DFT results

HSE06 gives Cs2TlErBr6 (P21/c) (remark: 4f levels left out) a calculated minimum vertical gap between the valence and conduction bands of 4.70 eV and a calculated band gap including spin-orbit coupling of 4.28 eV.
r2SCAN+U predicts that TcMoO5 (C2) has a shear modulus of 38 GPa and a Young modulus of 98 GPa.
r2SCAN+rVV10 gives Mg2LaAsS5 (Cc) a ρ of 3.78 g/cm3, an E_compound − E_competing phases of 59 meV atom⁻¹ and a cohesive energy of 4.39 eV/atom.
r²SCAN predicts that CuHfO3 (P-1) has a largest atom-resolved magnetic moment of 0.61 μ_B and a min(E_non-FM) − E_FM of -40 meV per magnetic atom.
HSE06 gives RhSc2O5 (Cc) a calculated minimum vertical gap between the valence and conduction bands of 0.28 eV and a ρ of 4.99 g/cm3.
r2SCAN+rVV10 gives GeV2S7 (P1) (remark: the magnetic order is undecided) a net magnetic moment μ of 0.07 μB/atom.
GW (G₀W₀@r2SCAN) gives HgCs2S2 (C2/m) (start: r²SCAN) a calculated E_gap of 4.00 eV.
r²SCAN gives Cd2Cu2O5 (P42/m) (remark: the magnetic order is undecided) a net magnetic moment μ of 0.06 μB/atom.
r2SCAN+rVV10 gives MgHg3O4 (R-3m) a cell volume per atom of 14.8 Å³ per atom.
r²SCAN predicts that Mo2Zr2Si (P4/nmm) has a ρ of 7.54 g/cm3, an E_compound − E_competing phases of 298 meV atom⁻¹, a cohesive energy of 5.69 eV/atom and a N(E_F) of 0.30 per eV per atom.
HSE06 predicts that ClF5 (chlorine pentafluoride) (Pnma) has a calculated minimum vertical gap between the valence and conduction bands of 5.61 eV.
Experimentally, Mg2SiO4 (Pnma) has a formation enthalpy of -2176.9 kJ/mol (forsterite, 298 K). r²SCAN predicts that forsterite (magnesium orthosilicate) (Pnma) has a ΔH_f of -3.08 eV/atom.
HSE06 predicts that Mn3Na2SiO6 (P31m) has a calculated minimum vertical gap between the valence and conduction bands of 2.97 eV, a ρ of 3.56 g/cm3 and an E_compound − E_competing phases of 24 meV atom⁻¹.
G₀W₀@r2SCAN gives PbZnCs2 (Cmcm) (start: r²SCAN) a minimum direct band gap E_g (G0W0 on r2SCAN) of 0.86 eV and a lowest direct bandgap relative to the fundamental bandgap (one-shot GW from r2SCAN) of 0.00 eV.
r2SCAN+rVV10 predicts that SnMgSe (P3m1) has a ρ of 4.23 g/cm3, an E_compound − E_competing phases of 65 meV atom⁻¹, a cohesive energy of 3.58 eV/atom and a N(E_F) of 0.06 per eV per atom.
r²SCAN gives Sn2ZnAu2Cu2Ni2Ba (Immm) a ΔH_f of -0.33 eV/atom.
DD-r2SCANH with spin-orbit coupling predicts that α-Cu2BaS2 has a DD-r2SCANH minimum direct gap minus fundamental gap of 0.00 eV.
r2SCAN+U gives Rh2GaFeCu2O7 (R3m) a ρ of 6.42 g/cm3 and an E_compound − E_competing phases of 54 meV atom⁻¹.
r²SCAN gives the (411) facet of PdNi8 (I4/mmm) a surface energy γ of 2.20 J/m2.
r²SCAN gives the (010) surface of NaInSnO4 (P21/c) a surface energy γ of 1.03 J/m2.
r²SCAN gives CaGe2Bi2 (P63/mmc) a ΔH_f of -0.21 eV/atom.
When TiO2 (rutile, P42/mnm) is measured, the density is 4.3 g/cm³ (298 K) and the cohesive energy is 458 kcal/mol. r²SCAN gives TiO2 (titania) (P42/n) a ρ of 3.11 g/cm3, an E_compound − E_competing phases of 147 meV atom⁻¹ and a cohesive energy of 6.63 eV/atom.
GW (G₀W₀@r2SCAN) predicts that ordered Na0.5Li0.5TiHF6 (C2/c) has a calculated E_gap of 9.38 eV.
PBEsol predicts that the (10-10) surface of Ti2Mn3Al (P63/mmc) (no spin) has an electron work function of 4.04 eV.
r²SCAN gives the (023) facet of Nb4SiC2 (Cmcm) a surface energy γ of 2.42 J/m2.
HSE06 gives ZrNH (Pnma) a calculated minimum vertical gap between the valence and conduction bands of 1.31 eV.
HSE06 gives NbSnO3F (Pna21) a cell volume per atom of 14.9 Å³ per atom.
HSE06 gives ordered CuIn0.4Ga0.5Al0.1S2 (I-4) (carriers: electrons) a HSE06 minimum same-k energy spacing from the lowest conduction band to the next near the conduction band minimum (up to 5 eV) of 1.25 eV.
vdW-DF3-opt2 predicts that Ge2Sb2Te2Se3 (P-3m1) has a ΔH_f of -0.20 eV/atom.
r²SCAN predicts that ordered Ba0.5Sr0.5HfN2 (P21/m) has a cell volume per atom of 17.2 Å³ per atom.
r2SCAN+rVV10 predicts that AcBN2 (P-1) has a K_0 of 122 GPa.
r2SCAN+U predicts that Fe2O5P (C2/c) has a net magnetic moment μ of 0.00 μB/atom.